Calculated properties

With r2SCAN with half a core hole, we obtain for an O atom (neighbours Zn at 2.00 Å (which has 4 O), In at 2.09 Å (6 O), In at 2.10 Å (5 O)) in amorphous indium gallium zinc oxide with an atomic ratio of In:Ga:Zn = 2:1:2 (defect-free, quenched sample 1, 1 eV broadening, energy scale calibrated to ZnO's measured peak) (remark: such values missed their lab check; a learned potential made the glass) an O K-edge onset energy (σ = 0.25 Mb) of 530.71 eV, a centroid energy of the O K-edge absorption spectrum between 528 and 548 eV of 538.39 eV, an oxygen K-edge absorption peak energy (1st of 3 peaks) of 533.3 eV, a hν at the 2nd of 3 O K-edge absorption maxima of 537.1 eV and an energy position of peak 3 of 3 in the O K-edge absorption spectrum of 539.7 eV.

Calculations on the reaction BCl3(g) + H* → BCl2* + HCl(g) (exchange with a surface group; the two bonds swap partners) at a surface Si atom at a step's edge on H-passivated Si(001)-(2×1) with nonrebonded SB step edges (4.73 nm² cell) with transition-state theory on RPBE//r2SCAN+rVV10 (remark: not checked against measurements) yield a log10 of the reaction rate per free site in s⁻¹ from the gas at 1 Torr and 400 °C of -18.1, a log10 of the reaction rate per free site in s⁻¹ from the gas at 1 Torr and 600 °C of -13.4, a log10 of the reaction rate per free site in s⁻¹ from the gas at 1 Torr and 800 °C of -10.5 and a log10 of the reaction rate per free site in s⁻¹ from the gas at 1 Torr and 1000 °C of -8.4.